We ran GGA-PBEsol on the (11-20) surface plane of zinc silicon nitride (ZnSiN<sub>2</sub>) (P3m1, No. 156) (4.6 Å film) and found that its mean NN distance is 1.751 angstrom, its slab thickness d between the centres of the outermost atoms is 3.424 angstrom and its min. internuclear distance is 1.638 angstrom.

When the Co<sub>2</sub>NiPd (110) surface (Pmmm, No. 47) (8.3 Å film) is calculated with GGA-PBEsol, the mean NN distance is 2.409 angstrom, the slab thickness d between the centres of the outermost atoms is 6.408 angstrom and the min. internuclear distance is 2.307 angstrom.

We ran GGA-PBEsol on the Cu3Au-type Pt<sub>3</sub>Ti (111) surface (11.3 Å film) and found that its mean NN distance is 2.662 angstrom, its slab thickness d between the centres of the outermost atoms is 8.988 angstrom and its min. internuclear distance is 2.601 angstrom.

When the corundum-type gallium oxide (0001) surface (4.5 Å film) is calculated with r²SCAN, the mean NN distance is 1.825 angstrom, the slab thickness d between the centres of the outermost atoms is 2.833 angstrom and the min. internuclear distance is 1.788 angstrom.

When the (10-10) surface of TiO (P-62m) (11.4 Å film) is calculated with LDA, the mean NN distance is 1.988 angstrom, the slab thickness d between the centres of the outermost atoms is 9.586 angstrom and the min. internuclear distance is 1.947 angstrom.

When the zincblende zinc selenide (110) surface (F-43m, No. 216) (6.0 Å film) is calculated with r²SCAN, the mean NN distance is 2.402 angstrom, the slab thickness d between the centres of the outermost atoms is 4.293 angstrom and the min. internuclear distance is 2.382 angstrom.

When the β-germanium nitride (0001) surface (P6<sub>3</sub>/m, No. 176) (4.6 Å film) is calculated with GGA-PBEsol, the mean NN distance is 1.804 angstrom, the slab thickness d between the centres of the outermost atoms is 3.879 angstrom and the min. internuclear distance is 1.750 angstrom.

When the (111) surface plane of ruthenium (Ru) (Fm-3m, No. 225) (13.2 Å film) is calculated with GGA-PBE, the mean NN distance is 2.639 angstrom, the slab thickness d between the centres of the outermost atoms is 10.83 angstrom and the min. internuclear distance is 2.611 angstrom.